First-principles data

When Be3SiPS2Cl3 (C222) is calculated with r²SCAN+rVV10, the magnetization M is 0.00 μB/atom. When stannous selenide (Cmmm) is calculated with r²SCAN+rVV10, the magnetization M is 0.00 μB/atom. When HgMo3Nb3 (P4/nmm) is calculated with r2SCAN (remark: the magnetic order is undecided), the magnetization M is 0.00 μB/atom. We ran r2SCAN on Ga2HgSe2S2 (C2) and found that its magnetization M is 0.00 μB/atom. We ran r²SCAN+rVV10 on In15Ag15GdLiSe16S16 (P2) (remark: the magnetic order is undecided) and found that its magnetization M is 0.11 μB/atom. We ran r2SCAN on Sc6IrO12 (R-3) (remark: the magnetic order is undecided) and found that its magnetization M is 0.16 μB/atom. We ran r²SCAN+rVV10 on Ba3Ge4 (P-4m2) and found that its magnetization M is 0.00 μB/atom. We ran HSE06+D3 on Ge2As2S6ClF (P3) and found that its magnetization M is 0.00 μB/atom.